r2SCAN+rVV10 run on Co1 Sb3 Zr5 (P6_3/mcm) finished: crystal density = 7.93 g cm⁻³, formation energy with respect to competing phases = 10 meV/atom, cohesive energy (E_coh) = 5.57 eV atom⁻¹, D(E_F) = 0.53 per eV per atom
r²SCAN run on Al3 Ir1 Sc3 Si2 (P-62m) finished: crystal density = 5.03 g cm⁻³, formation energy with respect to competing phases = -49 meV/atom, cohesive energy (E_coh) = 5.30 eV atom⁻¹, D(E_F) = 0.28 per eV per atom
r2SCAN+U run on Fe1 O12 P3 Ti1 Zn1 (R3c) finished: crystal density = 3.48 g cm⁻³, formation energy with respect to competing phases = 9 meV/atom
r²SCAN run on Mn2 O16 P5 (P2/c) finished: crystal density = 2.83 g cm⁻³, formation energy with respect to competing phases = 10 meV/atom, cohesive energy (E_coh) = 5.23 eV atom⁻¹
revTPSS run on In3 Sr5 (I4/mcm) finished: crystal density = 4.18 g cm⁻³, D(E_F) = 0.90 per eV per atom
GGA-PBEsol run on B2 Nb2 Ru1 (P4/mnc) finished: crystal density = 8.79 g cm⁻³, formation energy with respect to competing phases = 31 meV/atom, D(E_F) = 0.59 per eV per atom
r2SCAN+rVV10 run on MgZn4S5 (I-4) finished: crystal density = 3.71 g cm⁻³, formation energy with respect to competing phases = 20 meV/atom, cohesive energy (E_coh) = 3.49 eV atom⁻¹
r²SCAN run on Er1 Pd3 Zn2 (P6_3/mmc) finished: crystal density = 10.30 g cm⁻³, formation energy with respect to competing phases = 5 meV/atom, D(E_F) = 0.46 per eV per atom